PBEsol ΔSCF on r2SCAN+rVV10 geometries predicts that an In atom (bonded to 3 C, and to O of the surface) of intact adsorbed (3-dimethylaminopropyl)dimethylindium on amorphous InGaZnO₄ surface at a coverage of 6.9 OH per nm² (at a coverage of 0.86/nm²) (remark: its lab check passed, but had no case like this; one small patch, and a learned potential made the glass; the surface is metastable, as it has a lower form; partly dissociated, with a bond stretched by over 18%; its calibration, in a metal, may not carry over; a bond of the surface opens) has a core-level In 3d5/2 binding energy (from the vacuum level of the adsorbate-free surface, calibrated to one measured line) of 448.50 eV.
r2SCAN ΔSCF gives a Ga atom (neighbours O at 1.83, 1.91, 1.94 and 2.23 Å; H at 1.63 Å; nearest metal In at 2.84 Å; 1.63 Å from the defect) at an O vacancy holding one H (charge -1; as H on metal; the missing O was bonded to 2 In, 1 Ga and 1 Zn; nearest metals Ga at 1.9 Å, Zn at 2.1 Å, In at 2.2 Å, In at 2.4 Å and In at 3.6 Å) in amorphous multicomponent oxide with In, Ga and Zn cations in a mole ratio of 3:2:1 (remark: not checked against measurements; a learned potential made the glass; it may ionize in a larger cell; metals trap two of the electrons, and in HSE06 such forms are almost never as stable as charge +1; without the cell's charged background, about 0.2 eV higher per unit of positive charge) a core-level Ga 2p binding-energy shift (relative to its element's mean in the defect-free film) of -0.27 eV.